r2SCAN gives In substituting for Cd (site 2 of 2) in Cd2AlBiO6 (space group R3) (1 in 8) a calculated largest gap near EF of 1.878 eV and a calculated HOMO-LUMO gap of 0.000 eV. r2SCAN gives the RuPtNi2Al2 (110) surface (space group P4mm) (3.9 Å thin film) a work function φ of 4.90 eV. PBEsol gives a Pt-for-Mn substitution (PtMn) (3-fold site) in Mn23C6 (space group Fm-3m) (1/23 substitution) (remark: doubtful) a unit cell dimension a of 10.32 Å, a mean dopant-site bond length (CN = 3) of 2.219 Å and a volume change per atom of 2.232 %. PBEsol gives Au2Ag3 (space group R-3m) a lowest Γ-point phonon frequency excluding acoustic modes (imaginary reported as negative) of 36.04 cm^-1. r2SCAN gives a Na-for-Mo substitution (NaMo) (site 1 of 2) in molybdenum mononitride (space group P63/mmc) (Na doping level: 6.25%) a unit cell dimension a of 2.854 Å, a lattice parameter c of 11.34 Å, a mean dopant-site bond length (CN = 6) of 2.252 Å and a volume change per atom of 0.177 %. HSEsol gives the Tl2ReCl2Br4 (001) surface (space group C2/m) (5.9 Å thin film) (remark: not the ground state) a calculated electronic band gap of 2.38 eV. SevenNet-l3i5 (machine-learned potential) gives a neutral Ti antisite on the Al site (TiAl) in Ti2Al (space group P-62m) (36-atom supercell, Al-rich conditions) an energy of formation of 0.56 eV. PBEsol gives a Re-for-Lu substitution (Re_Lu) in lutetium vanadate (space group C2/c) (1/4 substitution) (remark: doubtful) a ΔE_sub of 8.94 eV. PBEsol gives Mg3Mn2SnBr18 (space group P-1) (remark: doubtful: it relaxed to a cell whose proportions differ from the given one's by over 8%) a harmonic average of the effective mass of holes over crystal directions of 0.613 mₑ, a maximum atom-resolved spin moment of 2.841 Bohr magnetons and a mixing energy relative to MgSnBr6 and MgMnBr6 in the R-3 structure of 4.518 meV/atom. r2SCAN gives the Hf2AlN (11-20) surface (space group R-3m) (6.3 Å thin film) a work function φ of 3.26 eV. PET-MAD-S 1.6 (machine-learned potential) gives a Se-for-S substitution (SeS) (4-fold site) in Rh3S8 (space group R-3) (1/24 substitution) a ΔE_sub of 0.19 eV. LDA predicts that a nanosheet of Ta5S8 (space group C2/m) (N = 2 layers) has a work function φ of 6.03 eV. Hartree-Fock gives CdZn4O5 (space group I-4) a median optical excitation energy of 19.41 eV. PBEsol gives the CoNi4 (101) surface (space group I4/m) (8.8 Å thin film) a specific surface energy of 2.92 J m-2. PBEsol+DMFT predicts that Co2PtNi (space group P4/mmm) has a maximum dynamically screened moment of a d shell in the paramagnetic state of 1.361 Bohr magnetons and a largest instantaneous d-shell magnetic moment of 1.809 Bohr magnetons. PBEsol predicts that Pb substituting for Sn (8-fold site) in In5Ga2Sn4 (space group C2/m) (1 in 12) has a ΔE_sub of 0.10 eV. rVV10 predicts that a Sc-for-W substitution (ScW) in WMo3Se8 (space group P-6m2) (1/4 substitution) has a calculated largest gap near EF of 0.304 eV and a calculated HOMO-LUMO gap of 0.000 eV. MS1 gives LuScMn2Ru2Si4 (space group C222) a net magnetic moment μ of 0.55 μB per atom. AM05 predicts that a neutral Hf vacancy (site 1 of 3) in Hf3TiNbN5 (space group R3m) (40-atom cell, from the pure elements) (remark: doubtful: it includes the strain energy of another functional's geometry) has an energy of formation of 2.80 eV. HSE03+SOC gives the Sc2HfIn (110) surface (space group P4/mmm) (4.6 Å thin film) a calculated electronic band gap of 0.00 eV. MACE-MPA-0 (machine-learned potential) gives Ta4TiC5 (space group Immm) (remark: without LO-TO splitting) a highest-frequency Γ mode without LO–TO splitting of 651 cm^-1. r2SCAN+SOC predicts that the Ca2LaRh (110) surface (space group Cmcm) (3.7 Å thin film) has a work function φ of 2.48 eV. PBEsol gives a S-for-Cl substitution (SCl) (site 1 of 2) in Zr6NiCl15 (space group Im-3m) (1/30 substitution) an electronic density of states near the Fermi level (within about 0.4 eV) of 0.283 states/eV per atom. PBEsol gives a neutral Ge antisite on the Si site (GeSi) (site 2 of 8) in Sn3Ge3Si8 (space group P1) (42 atoms/cell) an electronic density of states near the Fermi level (within about 0.4 eV) of 0.074 states/eV per atom. r2SCAN predicts that a neutral vacant Si site (VSi) in Co3Si (space group Pm-3m) (32-atom supercell, Co-rich conditions) has an energy of formation of 1.63 eV. r2SCAN gives Fe5Sb4 (space group I4/m) an electronic density of states near the Fermi level (within about 0.2 eV) of 0.700 states/eV per atom, an electron spin polarization in an energy window around EF of -42.21 % and a maximum atom-resolved spin moment of 2.627 Bohr magnetons. r2SCAN predicts that a (10-10) thin film of MgRh2 (t ≈ 13 Å, outermost Mg atoms replaced with In) has a work function φ of 4.52 eV. r2SCAN gives the (001) surface of RuGa2 (space group Fddd) (10.8 Å film) a ⟨dNN⟩ of 2.549 Å, a height difference between the highest and lowest nuclei in the film of 8.864 Å and a min. internuclear distance of 2.490 Å. HSE12s gives a C-for-Se substitution (CSe) in zinc-blende cadmium(II) selenide (1/16 substitution) (remark: doubtful) a net spin magnetisation per cell of 0.250 Bohr magnetons and a maximum atom-resolved spin moment of 0.193 Bohr magnetons. r2SCAN predicts that an O-for-F substitution (OF) (10-fold site) in β1-K2ThF6 (O doping level: 8.33%) has a net spin magnetisation per cell of 1 Bohr magnetons and a maximum atom-resolved spin moment of 0.900 Bohr magnetons. MS-PBEl predicts that the AgHg2InS4 (010) surface (space group Cm) (4.1 Å thin film) has an ionization potential of 5.85 eV. MVS predicts that a neutral Nb-on-Hf antisite (11-fold site) in Hf6NbSn2 (space group P31m) (27-atom cell) has an electronic density of states near the Fermi level (within about 0.4 eV) of 0.590 states/eV per atom.